DFT results

Ga vacancy-H complex in the near-interface region of Al₂O₃ on (0001) GaN, 0.8 Å deep in GaN, interface 1, Ga-face (0001) GaN/Al₂O₃ by HSE06 (remark: one site in one model; the defect moves or rebonds away from this site; includes a wider rearrangement of the stack; not checked against measurements) -> binding energy of H relative to an interstitial H 5.1 Å into the GaN, E_F at the VBM of GaN (positive = bound) 1.44 eV, E_bind(H) w.r.t. H_i 5.1 Å into GaN, positive if bound, E_F = E_midgap of GaN 3.30 eV